First-principles data

## reaction in water of the OH⁻ anion with the silicon nitride model compound SiF3-NHSi(NH2)3 to break the Si–N bond, microsolvated by 3 extra waters, 1 mol/L etchant, associative route
ωB97M-V/C-PCM//B3LYP-D4 results
remark: this method missed its lab check
free energy of the pre-reaction complex with respect to the isolated reactants at 25 °C: 22.1 kJ/mol
free energy of TS1 (Si–O formation with H transfer) relative to the isolated reactants at 25 °C: 32.3 kJ/mol
G(first intermediate, adduct) − G(separated reactants) at 25 °C: -61.4 kJ/mol
ΔG of TS2 vs. separated reactants (H transfer, 25 °C): -0.3 kJ/mol
relative free energy at 25 °C of the adduct formed as the second intermediate, with the sum of the isolated reactants set to zero: -10.1 kJ/mol
Gibbs free energy change for forming the third intermediate (adduct) from the isolated reactants at 25 °C: -28.6 kJ/mol

## gaseous SnMeCl3, name: trichloro(methyl)tin
G0W0@ωB97X-D3(BJ)//ωB97X-D3(BJ) results
remark: not checked against measurements
binding energy of occupied level 8 counted down from the HOMO, degenerate levels counted once: 23.5 eV
binding energy of occupied level 9 counted down from the HOMO, degenerate levels counted once: 24.8 eV
binding energy of occupied level 10 counted down from the HOMO, degenerate levels counted once: 25.7 eV

## gas-phase ligand-exchange reaction CuI + TiCl4 → CuCl + TiCl3I
r2SCAN-D4//ωB97X-D3(BJ) results
remark: not checked against measurements
enthalpy of reaction at 298 K: 52.4 kJ/mol

## clean Ru(0001) surface, band of the rock of CH3 bonded to Ru and Si (mixed with the rock of CH3 bonded to Si; the highest in wavenumber of 3 such; one mode per cell) at the reacting site after the step SiHMe3 → SiMe3* + H*, 1.0 nm² per periodic cell
GGA-PBEsol results
remark: such values missed their lab check in r2SCAN+rVV10; the product may have lower forms
harmonic vibrational frequency: 795 cm^-1